DFT results

formula; symmetry; system; method; remark; result
AlAu; P2_1/m; 0.2 at.% excess Au, monoclinic angle β = 92°; r2SCAN + transition-state theory with r2SCAN vibrations; "this method missed its lab check on diffusion in compounds; a lower path may exist"; "Arrhenius activation energy at 300 °C of the net-transport (not tracer) diffusivity of Au (across (001)) 1.15 eV; log10 of the net-transport (not tracer) diffusivity of Au in cm²/s at 100 °C (across (001)) -20.3; log10 of the net-transport (not tracer) diffusivity of Au in cm²/s at 300 °C (across (001)) -14.7; log10 of the net-transport (not tracer) diffusivity of Au in cm²/s at 400 °C (across (001)) -13.3; prefactor of the net-transport (not tracer) diffusivity of Au (across (001)) 2e-05 cm²/s; activation volume of the net-transport (not tracer) diffusivity of Au (across (001)) 0.78 atomic volumes"
monoclinic P21/c Hf0.5Zr0.5O2 with 6.25% cation-site Sc doping and 1.56% of O sites vacant for charge compensation; -; epitaxially strained to the (001) plane of the polar phase at +1% biaxial strain, in its own lowest-energy orientation, single Hf15Zr15Sc2O63 SQS; LDA; not checked against measurements; "mean static permittivity (at fixed strain) 18.7; static permittivity normal to the film (at fixed strain, with its long axis along the film's normal and its twofold axis in the film's plane) 15.6; mean optical permittivity 5.11; lowest principal static permittivity (at fixed strain) 15.4; middle principal static permittivity (at fixed strain) 20.0; highest principal static permittivity (at fixed strain) 20.7"
amorphous Ga-Zn mixed oxide with a molar Ga-to-Zn ratio of 5:1; -; "O atom (bonded to 3 Ga; 3.98 Å from the defect) at an O vacancy holding two H (charge +2; as one H on metal and a hydroxyl; the missing O was bonded to 2 Ga and 2 Zn; nearest metals Ga at 1.8 Å, Zn at 2.2 Å, Ga at 2.3 Å, Zn at 2.5 Å and Ga at 3.2 Å)"; r²SCAN; "such values missed their lab check; a learned potential made the glass"; "quadrupole coupling C_Q of ¹⁷O 4.42 MHz; field-gradient asymmetry η 0.81"
monoclinic (P21/c) ZrO2 with Zn on 3.12% of the cation sites and compensating vacancies on 1.56% of the O sites; -; clamped to the polar phase's (001) plane at 0% biaxial strain, in its own lowest orientation, one quasi-random Zr31ZnO63 cell; r2SCAN+rVV10; -; "effective coordination number of Zn 5.5; mean bond length of Zn 2.121 Å; effective coordination number of Zr 6.6; mean bond length of Zr 2.137 Å; effective coordination number of O 3.4; mean bond length of O 2.137 Å"
isolated neutral Xe–Lu atom pair; -; lowest-lying state found, central collision (b = 0), energy in the centre-of-mass frame; scalar-relativistic r2SCAN; not checked against measurements; "distance of closest approach (at 1 eV) 2.656 Å; distance of closest approach (at 3 eV) 2.319 Å; distance of closest approach (at 10 eV) 1.951 Å; distance of closest approach (at 30 eV) 1.624 Å; distance of closest approach (at 100 eV) 1.282 Å; distance of closest approach (at 300 eV) 1.000 Å"
SiO* → O* + Si* on Si-terminated PtSi(011) (b < a < c setting); -; -; optB88-vdW//rev-vdW-DF2; the same calculation in rev-vdW-DF2 missed its lab check; "activation barrier from the adsorbed reactant 1.14 eV; energy of the transition state relative to the gas-phase reactant -1.41 eV"
breakup of the gaseous Sb(NH2)⁺ ion into a singly charged antimony cation and neutral NH2; -; -; ωB97M-V//ωB97X-D3(BJ); "not checked against measurements; an atom's spin-orbit lowering may be too small"; dissociation energy at 0 K 3.66 eV
tetragonal BaTiO3(001) film (space group P4mm) between two short-circuited SrO-terminated SrRuO3(001) electrodes; -; 17 cation planes thick, ending in TiO2, at -2.2% biaxial strain, cubic perovskite SrRuO3 strained to fit the film, abrupt single-domain model, at the interface that the polarization points toward; r2SCAN+rVV10; not checked against measurements; "areal density of contacts from the film's Ti to the electrode's Sr 26.6 per nm²; shortest length of contacts from the film's Ti to the electrode's Sr 3.37 Å; mean length of contacts from the film's Ti to the electrode's Sr 3.37 Å; areal density of contacts from the film's Ba to the electrode's Sr 6.6 per nm²; shortest length of contacts from the film's Ba to the electrode's Sr 4.08 Å; mean length of contacts from the film's Ba to the electrode's Sr 4.08 Å"
InGaZnO4 (amorphous, low density, 5.24 g/cm³); -; "O atom (bonded to 2 In and 1 Zn; 2.28 Å from the defect) at interstitial H (charge +1; as a hydroxyl; nearest metals In at 2.6 Å, In at 2.7 Å, In at 2.7 Å, Zn at 2.7 Å and Zn at 3.6 Å)"; HSE06 on r2SCAN geometries; "such values missed their lab check; a learned potential made the glass"; quadrupole coupling C_Q of ¹⁷O 3.33 MHz
TiCl4 adsorbed on the clean m-HfO2(001) surface; -; undissociated, 0.95 molecules/nm²; RPBE-D3//r2SCAN+rVV10; "not checked against measurements; the surface is metastable, as it has a lower form; at best metastable, as a reacted form is lower in r2SCAN+rVV10"; adsorption energy (negative if bound) -2.03 eV
aqueous [MoO2(C2H3O2)(OH)(H2O)2]; -; "distorted octahedral, singlet, ligand bound by 1 carboxyl O; ligand, in any protonation state: acetate"; B3LYP-D4/C-PCM with no outer waters; -; "bond length from Mo to the ligand's carboxyl O 2.032 Å; bond length from Mo to oxo 1.701 Å; bond length from Mo to hydroxide 1.906 Å; shortest bond length from Mo to water 2.318 Å; longest bond length from Mo to water 2.360 Å"
diamond cubic elemental silicon; -; tellurium–boron defect pair (Te_Si–B_Si), charge 0, Cs but nearly C3v symmetry, local vibrational mode: the highest of 2; PBEsol at r2SCAN's lattice; -; harmonic wavenumber (64-site cell, one k-point) 658 cm-1